Calculated properties

Formula	Space group	Theory	Result
monoclinic FeO	#15	Boltzmann equation in the hybrid HSE06	share of the lattice thermal conductivity that is tunnelling between modes in HSE06 at 300 K 4.00 %; mean width of the phonons, as a share of their frequency, in HSE06 at 300 K 4.1 %
monoclinic TlBaLaSc₂Se₂S₄	#9	Boltzmann equation in the hybrid HSE06	share of the lattice thermal conductivity that is tunnelling between modes in HSE06 at 300 K 35 %; ratio of the best direction's lattice thermal conductivity to the worst's at 300 K by the Boltzmann equation in HSE06 1.95; lattice thermal conductivity in its worst direction at 300 K by the Boltzmann equation in HSE06 0.47 W/(m K); mean width of the phonons, as a share of their frequency, in HSE06 at 300 K 3.6 %; mean lattice thermal conductivity at 300 K by the Boltzmann equation in HSE06 0.65 W/(m K)
rhombohedral Mg₃V₂O₈	#166	Boltzmann equation in the hybrid HSE06	share of the lattice thermal conductivity that is tunnelling between modes in HSE06 at 300 K 7.00 %; ratio of the best direction's lattice thermal conductivity to the worst's at 300 K by the Boltzmann equation in HSE06 1.29; lattice thermal conductivity in its worst direction at 300 K by the Boltzmann equation in HSE06 6.52 W/(m K); mean width of the phonons, as a share of their frequency, in HSE06 at 300 K 1.9 %; mean lattice thermal conductivity at 300 K by the Boltzmann equation in HSE06 7.14 W/(m K)
monoclinic La₃CuO₆	#10	Boltzmann equation in the hybrid HSE06	share of the lattice thermal conductivity that is tunnelling between modes in HSE06 at 300 K 7.00 %; ratio of the best direction's lattice thermal conductivity to the worst's at 300 K by the Boltzmann equation in HSE06 1.29; lattice thermal conductivity in its worst direction at 300 K by the Boltzmann equation in HSE06 4.20 W/(m K); mean width of the phonons, as a share of their frequency, in HSE06 at 300 K 2.5 %; mean lattice thermal conductivity at 300 K by the Boltzmann equation in HSE06 4.93 W/(m K)